{"formula": "AlClF2* → AlClF* + F* on Al/Ru-terminated RuAl(110)", "xc": "r²SCAN+rVV10//rev-vdW-DF2", "remark": "this method puts whole depositions too far uphill; the slab's lower magnetic state isn't used", "surface reaction energy ΔE, each adsorbate in its own cell [eV]": 0.64}
{"formula": "amorphous In-Zn-O with In:Zn = 1:1", "case": "In atom (bonded to 5 O; 2.93 Å from the defect) at interstitial H (charge -1; as a hydroxyl; nearest metals Zn at 2.5 Å, Zn at 2.6 Å, Zn at 2.7 Å, In at 2.9 Å and Zn at 3.2 Å)", "xc": "DFT (r2SCAN)", "remark": "not checked against measurements; a learned potential made the glass; it may ionize in a larger cell; metals trap two of the electrons, and in HSE06 such forms are almost never as stable as charge +1; without the cell's charged background, about 0.2 eV higher per unit of positive charge; with the core hole its sign may differ", "In 1s binding energy shift in the initial-state approximation, relative to the In mean in the pristine film [eV]": -0.11, "initial-state In 1s core-level shift (CLS) from the same atom's binding energy in the pristine structure [eV]": 0.02}
{"formula": "Ga-site vacancy with H added, near the interface of Si3N4 on the polar faces of Al0.25Ga0.75N", "case": "3.2 Å into the Al0.25Ga0.75N from interface 1, the metal face, (0001), of Al0.25Ga0.75N against Si3N4", "xc": "hybrid DFT (HSE06)", "remark": "one site in one model; this method missed its lab check", "A_iso(14N) of the atom with the highest spin population, q = -1 [MHz]": 34.0}
{"formula": "pristine monoclinic HfO2(-111)", "case": "one impact of a neutral 25 eV Kr atom, incident along the normal, aimed at a point 0.1 Å from the highest Hf atom, on a line that passes 1.69 Å from O at the top and 0.10 Å from Hf 0.9 Å below the top, slab at 0 K, depths below the host's highest atom, negative above it", "xc": "r²SCAN molecular dynamics", "remark": "the total energy wasn't well conserved; one trajectory, not a mean", "projectile KE after 1.3 fs [eV]": 25.03, "projectile KE after 9.8 fs [eV]": 25.05, "projectile KE after 18.4 fs [eV]": 24.96, "projectile KE after 27 fs [eV]": 24.02, "projectile KE after 35.7 fs [eV]": 17.70, "projectile KE after 43.3 fs [eV]": 3.04}
{"formula": "the gas-phase ligand exchange WOF4 + GeH4 → WH(O)F3 + GeH3F", "xc": "PW6B95-D3(BJ)//ωB97X-D3(BJ)", "remark": "not checked against measurements", "enthalpy barrier at 298 K with respect to the free reactants on the singlet potential energy surface [kJ mol⁻¹]": 100.9}
{"formula": "Pd2Si", "sg": "P-62m", "case": "K_Si, the lowest of the inequivalent sites, rich limits set by the pure elements or spontaneous vacancies, ignoring other compounds", "xc": "optB86b-vdW on r²SCAN geometries", "remark": "not checked against measurements", "defect formation energy of dissolved K, Pd-rich chemical potentials, bulk K reference [eV]": 1.52, "defect formation energy of dissolved K, Si-rich chemical potentials, bulk K reference [eV]": 3.54}
{"formula": "amorphous In-Ga-Zn oxide (In:Ga:Zn = 1:3:2)", "case": "O atom (bonded to 1 In and 2 Zn; 3.27 Å from the defect) at an O vacancy (charge +2; the missing O was bonded to 2 In, 1 Ga and 1 Zn; nearest metals Zn at 2.2 Å, In at 2.3 Å, In at 2.3 Å, Ga at 2.9 Å and Ga at 3.2 Å)", "xc": "LAK on r²SCAN geometries", "remark": "such values missed their lab check; a learned potential made the glass", "¹⁷O C_Q [MHz]": 5.50}
{"formula": "Al(CH3)Cl2* dissociation to Al(CH3)Cl* and Cl* on the Al/Co-terminated CoAl(110) surface at a preadsorbed Al coverage of 13.2 nm⁻²", "case": "0.91 nm² cell", "xc": "optB88-vdW//rev-vdW-DF2", "remark": "the same calculation in rev-vdW-DF2 missed its lab check on clean surfaces' barriers; the saddle has no imaginary mode on a rigid slab; a reactant or product has no intact minimum; further bonds break past the saddle", "apparent activation energy relative to the gas-phase reactant [eV]": -1.80}
{"formula": "α-GaN", "case": "Mg_Ga–Ca_Ga center, in its lowest form at each charge", "xc": "hybrid DFT (HSE06)", "remark": "the pair may not be bound; not checked against measurements", "double acceptor level (2-/-) above E_v [eV]": 1.31, "pressure coefficient of the energy separation from the VBM up to the (-1/-2) level [meV/GPa]": 5, "pressure dependence of the (-1/-2) level depth below E_C, d(E_C − E_T)/dP [meV/GPa]": 34}
{"formula": "ruthenium interstitial in amorphous Ge2As3Se5", "case": "charge +2, Fermi level at mid-gap, mean over cells' lowest sites", "xc": "PBEsol on r²SCAN geometries", "remark": "not checked against measurements; a learned potential made the glass; the guest binds to a flaw of the glass in some cells; the glass settled further in some cells", "solution energy relative to bulk Ru [eV]": 0.70, "solution energy (atomic Ru reference) [eV]": -7.07}
{"formula": "elementary step SiH3CH3* → SiH2CH3* + H* on CoSi(100) (Co/Si termination, Si precoverage 13.7 nm⁻²)", "case": "1.17 nm² cell", "xc": "RPBE//rev-vdW-DF2", "remark": "not checked against measurements", "surface reaction energy ΔE, each adsorbate in its own cell [eV]": -1.23}
{"formula": "tin interstitial in amorphous ZrO2", "case": "charge +2, Fermi level at mid-gap, mean over cells' lowest sites", "xc": "HSE06 on r²SCAN geometries", "remark": "not checked against measurements; a learned potential made the glass", "solution energy (atomic Sn reference) [eV]": -3.20}
{"formula": "amorphous indium gallium zinc oxide with an atomic ratio of In:Ga:Zn = 3:1:1", "case": "O atom (bonded to 3 In at 2.04 to 2.23 Å), defect-free, quenched sample 6", "xc": "DFT (r2SCAN)", "remark": "such values missed their lab check; a learned potential made the glass", "¹⁷O C_Q [MHz]": 6.24, "η_Q": 0.40}
{"formula": "Gd,F-codoped t-HfO2 (P42/nmc) with 12.5% Gd on the cation sublattice and 6.25% F on the anion sublattice", "case": "stress-free, one quasi-random Hf28Gd4O60F4 cell", "xc": "r²SCAN+rVV10", "remark": "the tetragonal cell is distorted, and is tetragonal only on average", "mean Bader net atomic charge on gadolinium [e]": 2.23, "mean Bader net atomic charge on hafnium [e]": 2.74, "mean Bader net atomic charge on oxygen [e]": -1.37, "mean Bader net atomic charge on fluorine [e]": -0.82}
{"formula": "Zr at the coincidence interface of Ru(0001) with N-terminated TiN(111)", "case": "substituting for Ru 0.8 Å from the interface plane, one solute atom per 1.01 nm², matched at 16:13 surface cells, rotated by 13.9°, TiN strained by 0.3% and 0.3%", "xc": "DFT (r2SCAN)", "remark": "not checked against measurements; an idealized interface, with no sites tried inside the TiN", "E_seg relative to a substitutional site in bulk Ru (negative if bound) [eV]": -2.77}
{"formula": "cubic Y2O3", "sg": "Ia-3", "case": "Bi_Y, charge -1, spin 1/2, on the Y site with 6 O at a mean 2.28 Å, about C3 symmetry", "xc": "r²SCAN on HSE06 geometries", "remark": "this charge is never the stable one", "total spin-up minus spin-down population of the Bi atoms [electrons]": 0.45, "total spin-up minus spin-down population of the O atoms [electrons]": 0.45, "total spin-up minus spin-down population of the Y atoms [electrons]": 0.10}